First-principles data

molybdenum on the silicon site near the a-SiO2/1L-MoS2 interface, 6.9 Å into the amorphous SiO2 from interface 2, at a site bonded to 4 O, Fermi level at the VBM of monolayer MoS2, against bcc Mo and Si by r2SCAN+rVV10 (remark: one site in one model; includes a wider rearrangement of the stack; not checked against measurements) => formation energy (charge -1) 7.94 eV